Calculated properties

Formula	Space group	System	Theory	Remark	Result
ligand-exchange pathway from TaHBr₄ + AlH₃ to TaH₂Br₃ + AlH₂Br in the gas phase	-	-	CCSD(T)//ωB97X-D3(BJ)	not checked against measurements	reaction enthalpy at 298 K -18.1 kJ/mol
HfO₂ in the tetragonal P42/nmc phase with 6.25% lanthanum and 6.25% tantalum substitution on the cation sublattice	-	lattice-matched to the polar phase's (001) plane under -2% biaxial strain, own minimum-energy orientation, cation disorder from a single Hf₂₈La₂Ta₂O₆₄ SQS	HSE06 on r2SCAN+rVV10 geometries	the same calculation in r2SCAN+rVV10 missed its lab check; the tetragonal cell is distorted, and is tetragonal only on average	energy relative to the polar Pca21 film 7.3 meV per formula unit
amorphous In₃GaZn₂O₈ with an amorphous Al₂O₃ overlayer	-	O atom (bonded to 3 Al at 1.83 to 1.93 Å; 4.7 Å from the defect's centre; 4.0 Å into the amorphous Al2O3 from the interface) at an O vacancy (charge +2; 0.4 Å into the amorphous Al2O3 from the interface) in a stack	HSE06 ΔSCF	atoms' shifts narrowly missed their lab check; one small model of the interface; includes a wider rearrangement of the stack; not converged with the cell's size	core-level O 1s binding-energy shift (relative to the same atom without the defect) 1.48 eV
HF/HCl-induced Si–O scission in Si(OSiH₃)₂(OH)-OH (a cluster mimicking SiO₂) in aqueous medium	-	3 extra explicit H2O, [preassociated etchant] = 1 M, associative mechanism	ωB97M-V/SMD//B3LYP-D4	this method missed its lab check; the change with temperature is unreliable	Gibbs energy barrier at 80 °C (largest rise from the reactants or any minimum reached first) 68.3 kJ/mol; log10 of the Eyring rate per bond in s⁻¹ (80 °C, 1 mol/L of preassociated etchant) 2.8
the reaction Ni(dmap)2* → Ni(dmap)* + dmap* on Ni/Si-terminated NiSi(111) precovered with 2.6 N(CH3)2 per nm²	-	1.54 nm² cell, dmap: 1-dimethylamino-2-propoxide	rev-vdW-DF2	this method missed its lab check on clean surfaces' barriers; the layer rearranges into a higher form than its reference, and a lower one may exist; the clean surface was searched harder than the layer	energy of the transition state less that on the clean surface, both relative to the gas 2.06 eV
aqueous [Co(C6H12NO4)(H2O)2]⁺	-	distorted octahedral, quartet, ligand bound by 2 alcohol OH, 1 amine N and 1 carboxyl O, protonated at coordinated alcohol O ×2; ligand, in any protonation state: bicinate	B3LYP-D4/C-PCM with no outer waters	-	bond length from Co to the ligand's carboxyl O 2.023 Å; bond length from Co to the ligand's alcohol OH 2.157 Å; bond length from Co to the ligand's amine N 2.184 Å; shortest bond length from Co to water 2.112 Å; longest bond length from Co to water 2.178 Å
dissociation of adsorbed Si₃H₈ into adsorbed SiH₃SiHSiH₃ and H on I-covered, Si-terminated tetragonal MoSi₂(112) (5.6 I nm⁻²)	-	slab area 1.24 × 10⁻¹⁴ cm² per cell	rev-vdW-DF2	this method missed its lab check on clean surfaces' barriers; the surface itself rearranges; the layer rearranges into a higher form than its reference, and a lower one may exist; the barrier may be far too high, as the path may not begin at the reactant's lowest pose; the search may have missed a lower arrangement of the layer	reverse activation barrier from the separately adsorbed products 1.24 eV
reaction CH₂CHCO* + O* → CHCHCO* + OH* on the Ni(111) surface	-	-	RPBE//rev-vdW-DF2	not checked against measurements	reaction energy (each species adsorbed separately) 0.09 eV
amorphous Si₂N₂O with NH₂, OH and NH surface densities of 1.7, 3.4 and 3.4 nm⁻², respectively	-	etch step (*N)(*O)2Si(NH2) + H2O(g) → (*O)2Si(NH2)(OH) + *NH (H2O breaking the Si-N back bond), site: Si, initial bonds: O 1.63 Å, O 1.64 Å, N 1.71 Å, N 1.72 Å, bond broken: 1.72 Å, cell area: 1.18 nm²	transition-state theory on r2SCAN+rVV10	this method missed its lab check on barriers; a higher saddle may lie on the way; its edge-sharing tetrahedra may be unusually reactive; one patch of a glass that a learned potential made; one site of one small amorphous model; the surface is metastable, as it has a lower form	log10 of the rate of crossing the barrier in s⁻¹ (from the gas at 1 Torr, per free site, 250 °C) -4.8; log10 of the rate of crossing the barrier in s⁻¹ (from the gas at 1 Torr, per free site, 600 °C) -2.1; log10 of the rate constant of crossing the barrier in s⁻¹ (from the adsorbed state, 25 °C) -12.9; log10 of the rate constant of crossing the barrier in s⁻¹ (from the adsorbed state, 250 °C) -2.0; log10 of the rate constant of crossing the barrier in s⁻¹ (from the adsorbed state, 600 °C) 3.8
alpha-Al₂O₃	R-3c	vacancy–Ga complex (V_O–Ga_Al), charge -1, spin 1/2, about C1 symmetry, nucleus: O with 3 Al at 1.75 to 1.85 Å, 2.56 Å from the atom with the most spin	DD-PBE0 on HSE06 geometries	-	isotropic ¹⁷O hyperfine coupling a -101 MHz; axial ¹⁷O hyperfine coupling b (A∥ = a + 2b) -11.3 MHz; quadrupole coupling eQVzz/h of ¹⁷O 3.12 MHz; net spin on the atom (in its Voronoi cell) 0.081 electrons
wurtzite BeO	P63mc	Mg migration by the vacancy mechanism, path: the lowest for long-range travel within one plane, on Be's site, paired with a vacancy of Be, charge -2	HSE06 hybrid DFT	a rival form or path lies close; not checked against measurements	lowest principal value of the saddle's elastic dipole less the ground state's orientation average (positive if it expands the crystal) -6.1 eV; middle principal value of the saddle's elastic dipole less the ground state's orientation average (positive if it expands the crystal) 1.1 eV; highest principal value of the saddle's elastic dipole less the ground state's orientation average (positive if it expands the crystal) 5.4 eV
a-In–Ga–Zn–O with cation ratio In:Ga:Zn = 5:1:6	-	Zn atom (bonded to 5 O at 1.98 to 2.47 Å), undefected host, quenched structure no. 6	HSE06 on r2SCAN geometries	such values missed their lab check; a learned potential made the glass	quadrupole coupling C_Q of ⁶⁷Zn -23.4 MHz
gaseous V(NEtMe)2	-	name: bis(ethylmethylamido)vanadium	G0W0@ωB97X-D3(BJ)//ωB97X-D3(BJ)	not checked against measurements	binding energy of occupied level 7 (counted from the highest, with levels of like energy grouped) 7.9 eV; binding energy of occupied level 8 (counted from the highest, with levels of like energy grouped) 9.7 eV; binding energy of occupied level 9 (counted from the highest, with levels of like energy grouped) 11.0 eV; binding energy of occupied level 10 (counted from the highest, with levels of like energy grouped) 11.2 eV; binding energy of occupied level 11 (counted from the highest, with levels of like energy grouped) 12.2 eV; binding energy of occupied level 12 (counted from the highest, with levels of like energy grouped) 12.8 eV
a-In–Ga–Zn–O with cation ratio In:Ga:Zn = 3:2:1	-	In atom (bonded to 6 O at 2.06 to 2.41 Å) (the higher in coupling of 2 such), undefected host, quenched structure no. 4	r2SCAN meta-GGA	such values missed their lab check, which had only other elements; a learned potential made the glass	quadrupole coupling C_Q of ¹¹⁵In 234 MHz; field-gradient asymmetry η 0.40
wurtzite AlN	-	Sr on the Al site (Sr_Al), charge +2, spin 3/2, about Cs symmetry, nucleus: Al with 4 N at 1.85 to 1.92 Å, 1.92 Å from the atom with the most spin, mean of 2 alike	r2SCAN on HSE06 geometries	the ground state is unsure	quadrupole coupling eQVzz/h of ²⁷Al 6.63 MHz; net spin on the atom (in its Voronoi cell) -0.005 electrons
clean In₀.₅Ga₀.₅As(110)	-	recoil ejection of In from the surface, initial kinetic energy 6.46 eV on the In atom 0.71 Å beneath the highest atom (In-As bonds to the surface: 3), velocity 25° from the outward normal at a random open azimuth, 1.46 nm² cell, 0 K, one trajectory	r2SCAN molecular dynamics	-	kinetic energy of the In along the normal (at 160.41 fs) 1.56 eV; kinetic energy of the In along the normal (at 194.37 fs) 1.18 eV; kinetic energy of the In along the normal (at 231.06 fs) 0.93 eV; kinetic energy of the In along the normal (at 269.48 fs) 0.82 eV
gaseous Ag(dmae)	-	name: (2-dimethylaminoethoxo)silver	binary-encounter-Bethe (BEB) theory on G0W0 levels//ωB97X-D3(BJ)	not checked against measurements	electron-impact ionization rate coefficient (Maxwellian electrons, kT = 2 eV) 1e-15 m³/s; electron-impact ionization rate coefficient (Maxwellian electrons, kT = 3 eV) 6.3e-15 m³/s; electron-impact ionization rate coefficient (Maxwellian electrons, kT = 5 eV) 3.4e-14 m³/s; electron-impact ionization rate coefficient (Maxwellian electrons, kT = 10 eV) 1.6e-13 m³/s
BN	-	recoiling N atom, hexagonal BN structure, atom with 3 B neighbours, 192 atoms at 0 K, lattice from r2SCAN+rVV10, recoil direction [1 -0.27 -0.73 -0.74] (64° from a bond), passing 0.7 Å from the B atom 4.0 Å along the path, one run with a 29.7 eV recoil	RPBE on r2SCAN geometries	not checked against measurements	potential energy over the perfect crystal's (at the trajectory's highest frame) 21.12 eV
amorphous ternary oxide containing gallium and zinc in a mole ratio of 1 to 1	-	O atom (neighbours Ga at 1.85 Å (which has 4 O), Ga at 1.88 Å (4 O), Zn at 1.94 Å (4 O)), no defects, quench #1, broadening = 1 eV, energy calibrated to expt. ZnO peak	r2SCAN with a full core hole	such values missed their lab check; a learned potential made the glass	onset of the O K-edge absorption (where the cross-section reaches 0.25 Mb) 532.64 eV; centroid of the O K-edge absorption (over 528 to 548 eV) 538.76 eV; peak energy of the O K-edge absorption (1st of 2 peaks) 534.1 eV; peak energy of the O K-edge absorption (2nd of 2 peaks) 536.8 eV
amorphous In-Ga-Zn oxide (In:Ga:Zn = 2:1:1)	-	random atom, defect-free	LAK ΔSCF on r2SCAN geometries	not checked against measurements; a learned potential made the glass	core-level O 1s binding-energy shift (relative to its element's mean in the defect-free film, mean over the 5 sites where it's bonded to 1 In, 1 Ga and 1 Zn) -0.08 eV; core-level Zn 2p binding-energy shift (relative to its element's mean in the defect-free film, mean over 16 sites) -0.16 eV; core-level Zn 2p binding-energy shift (relative to its element's mean in the defect-free film, lowest of 16 sites) -0.56 eV; core-level Zn 2p binding-energy shift (relative to its element's mean in the defect-free film, highest of 16 sites) 0.45 eV; scatter (1σ) of the core-level Zn 2p binding-energy shift (over 16 sites) 0.29 eV
indium substituting for silicon near the interface of amorphous SiO₂ on amorphous InGaZnO₄	-	2.1 Å into the amorphous SiO2 from interface 1, at a site bonded to 4 O, Fermi level at the VBM of amorphous InGaZnO4, against tetragonal In and Si	r2SCAN meta-GGA	one site in one model; not checked against measurements	formation energy (charge 0) 7.12 eV
ferroelectric orthorhombic (Pca2_1) Hf₀.₅Zr₀.₅O₂(111) sandwiched between short-circuited Rh(111) electrodes	-	6 cation planes thick, ordered alloy, fcc Rh strained to fit the film, abrupt single-domain model, polarization counted from cubic fluorite, with 1/2 O removed for each outermost cation at its top interface, polarized toward the top interface	r2SCAN+rVV10	not checked against measurements	out-of-plane zero-field polarization of the structure in the film's middle (counted from cubic fluorite) 30.7 μC/cm²; electric displacement field in the film's middle 30.3 μC/cm²; out-of-plane strain in the film's middle (relative to the bulk at the same in-plane lattice) 0.1 %; mean out-of-plane polar cation-anion offset in the bulk 0.17 Å
one Sc atom on suspended single-layer 1H-MoTe₂ containing one Mo vacancy	-	-	RPBE on r2SCAN+rVV10 geometries	the same calculation in r2SCAN+rVV10 missed its lab check	binding energy (at its deepest site, against the free atom, positive if bound) 7.79 eV; energy relative to the free atom (at the transition state for passing through) -3.45 eV; energy relative to an adatom on the pristine sheet (at its deepest site) -6.61 eV; energy relative to an adatom on the pristine sheet (at the transition state for passing through) -2.26 eV
hexagonal VSi₂ (vanadium silicide)	P6₂22	randomly placed Si vacancies, 12.2 per 100 lattice sites, i.e. 18% of the Si sublattice, ferromagnetic initialization	LDA on PBEsol geometries	the lattice partly rebuilt itself on relaxing; a cell changed shape, which a film might not allow	density of states at the Fermi level 0.62 states/(eV atom)